orthorhombic SiC (Pnnm, #58) by a calculation of effective masses (r2SCAN on HSE06's structure, without spin-orbit coupling) => density-of-states mass of the electrons 0.59 mₑ, density-of-states mass of the holes 1.58 mₑ, mean hole mass 1.14 mₑ, electrons' least distance to the next band, among the states near their edge 0.51 eV, electron mass in the lightest direction 0.28 mₑ, electron mass in the heaviest direction 0.44 mₑ [measured: SiC (alpha, wurtzite, P63mc): electron mass 0.6 m_e (300 K); SiC (α, P63mc): hole mass 1 m_e (weighted average)]